First-principles data

- cubic Al (Fm-3m, #225), randomly distributed substitutional F on Al sites, 2.9 per 100 lattice sites: GGA-PBEsol (remark: many defects may have changed form on relaxing) typical F–F nearest-neighbor distance 4.55 Å, typical distance d(F–Al) to the closest Al atom 1.96 Å, typical Al–Al nearest-neighbor distance 2.80 Å